Simulation summary

- rhombohedral HgNa2K2As2 (R-3m), (11-20) facet, film 13.3 angstroms in thickness: hybrid DFT (HSE06) ⟨dNN⟩ 2.851 angstrom, extent of the slab's atomic coordinates along the surface normal 11.35 angstrom, closest atom–atom distance 2.477 angstrom
- monoclinic HoNa3Cl6 (P2_1/c), (001) facet, film 10.1 angstroms in thickness: DFT (PBEsol) ⟨dNN⟩ 2.641 angstrom, extent of the slab's atomic coordinates along the surface normal 9.907 angstrom, closest atom–atom distance 2.536 angstrom
- Ni2Al5, (001) film, about 10 Å thick, with Ga for the outermost Al: DFT (PBEsol) ⟨dNN⟩ 2.391 angstrom, out-of-plane distance between the outermost atoms 8.790 angstrom, distance from a substituent to the closest unsubstituted atom of the slab 2.453 angstrom
- orthorhombic cesium lead iodide (Cmcm), (100) facet, film 9.4 angstroms in thickness: hybrid DFT (HSE06) ⟨dNN⟩ 3.214 angstrom, extent of the slab's atomic coordinates along the surface normal 7.683 angstrom, closest atom–atom distance 2.978 angstrom
- tetragonal Ga2MgSiAs4 (I-42m), (100) facet, film 14.4 angstroms in thickness: DFT (r2SCAN) ⟨dNN⟩ 2.419 angstrom, extent of the slab's atomic coordinates along the surface normal 14.27 angstrom, closest atom–atom distance 2.345 angstrom
- tetragonal ordered Mg2.5Zn0.5Ag2 (P4/mmm), (110) facet, film 9.4 angstroms in thickness: DFT (r2SCAN) ⟨dNN⟩ 2.817 angstrom, extent of the slab's atomic coordinates along the surface normal 7.490 angstrom, closest atom–atom distance 2.779 angstrom
- Sr2IrNiO6 (I4/m), (100) surface, 10.9 Å film: DFT (r2SCAN) ⟨dNN⟩ 2.018 angstrom, extent of the slab's atomic coordinates along the surface normal 10.31 angstrom, closest atom–atom distance 1.778 angstrom
- Au3Sn2Ge2 (C2/m), (001) surface, 12.5 Å film: DFT (PBEsol) ⟨dNN⟩ 2.635 angstrom, extent of the slab's atomic coordinates along the surface normal 10.54 angstrom, closest atom–atom distance 2.510 angstrom
- tetragonal ZnPt5Rh4 (P4/mmm), (110) facet, film 3.9 angstroms in thickness: DFT (r2SCAN) ⟨dNN⟩ 2.590 angstrom, extent of the slab's atomic coordinates along the surface normal 2.775 angstrom, closest atom–atom distance 2.546 angstrom
- IrBi2 (C2/m), (001) surface, 11.7 Å film: DFT (PBEsol) ⟨dNN⟩ 2.732 angstrom, extent of the slab's atomic coordinates along the surface normal 9.696 angstrom, closest atom–atom distance 2.679 angstrom
- monoclinic Nb2Zr3N5 (C2/m), (100) facet, film 9.2 angstroms in thickness: DFT (r2SCAN) ⟨dNN⟩ 2.113 angstrom, extent of the slab's atomic coordinates along the surface normal 7.968 angstrom, closest atom–atom distance 2.020 angstrom
- monoclinic USeO5 (P2_1/m), sheet, thickness 1 layer: r²SCAN+D3(BJ) ⟨dNN⟩ 1.726 angstrom, out-of-plane distance between the outermost atoms 3.218 angstrom, unit-cell edge length a 4.306 angstrom, b-axis lattice constant 9.529 angstrom
- AlB2-type tantalum diboride (P6/mmm), (10-11) facet, film 16.6 angstroms in thickness: DFT (r2SCAN) ⟨dNN⟩ 1.969 angstrom, extent of the slab's atomic coordinates along the surface normal 15.20 angstrom, closest atom–atom distance 1.690 angstrom
- trigonal NiCa2C2 (P-3m1), (010) facet, film 6.6 angstroms in thickness: DFT (PBEsol) ⟨dNN⟩ 1.901 angstrom, extent of the slab's atomic coordinates along the surface normal 4.617 angstrom, closest atom–atom distance 1.304 angstrom
- tetragonal PtV7 (I4/mmm), (100) facet, film 4.2 angstroms in thickness: DFT (r2SCAN) ⟨dNN⟩ 2.420 angstrom, extent of the slab's atomic coordinates along the surface normal 2.053 angstrom, closest atom–atom distance 2.396 angstrom
- ScLaSe2, (11-20) film, film thickness ~12 Å, plane indexed on the ordered lattice, Sm replacing the outermost La atoms: DFT (PBEsol) ⟨dNN⟩ 2.729 angstrom, out-of-plane distance between the outermost atoms 10.15 angstrom, distance from a substituent to the closest unsubstituted atom of the slab 2.884 angstrom
- rhombohedral ordered Zr0.25Ti0.75Te2 (R-3m), sheet, number of layers: 3: r²SCAN+D3(BJ) ⟨dNN⟩ 2.787 angstrom, out-of-plane distance between the outermost atoms 17.31 angstrom, average interlayer spacing 6.907 angstrom
- rhombohedral V2CS (R-3m), (11-20) facet, film 4.6 angstroms in thickness: DFT (PBEsol) ⟨dNN⟩ 2.091 angstrom, extent of the slab's atomic coordinates along the surface normal 3.533 angstrom, closest atom–atom distance 1.947 angstrom
- Sc4RuZnGa2 (R-3m), (10-10) surface, 5.3 Å film: DFT (r2SCAN) ⟨dNN⟩ 2.701 angstrom, extent of the slab's atomic coordinates along the surface normal 4.744 angstrom, closest atom–atom distance 2.412 angstrom
- tetragonal ordered PdIn0.5Ga0.5 (P4/mmm), (110) facet, film 6.5 angstroms in thickness: DFT (r2SCAN) ⟨dNN⟩ 2.650 angstrom, extent of the slab's atomic coordinates along the surface normal 4.737 angstrom, closest atom–atom distance 2.526 angstrom
- orthorhombic cesium peroxide (Cmce), (110) facet, film 13.3 angstroms in thickness: hybrid DFT (HSE06) ⟨dNN⟩ 2.164 angstrom, extent of the slab's atomic coordinates along the surface normal 11.97 angstrom, closest atom–atom distance 1.472 angstrom
- monoclinic Sn6SSe5 (C2/m), (010) facet, film 6.3 angstroms in thickness: DFT (r2SCAN) ⟨dNN⟩ 2.862 angstrom, extent of the slab's atomic coordinates along the surface normal 3.939 angstrom, closest atom–atom distance 2.813 angstrom
- SrCa5Mg4 (P4/mmm), (110) surface, 8.4 Å film: DFT (r2SCAN) ⟨dNN⟩ 3.433 angstrom, extent of the slab's atomic coordinates along the surface normal 6.111 angstrom, closest atom–atom distance 3.308 angstrom
- MnRhAs (P63mc), (11-20) surface, 6.0 Å film: DFT (PBEsol) ⟨dNN⟩ 2.444 angstrom, extent of the slab's atomic coordinates along the surface normal 4.401 angstrom, closest atom–atom distance 2.362 angstrom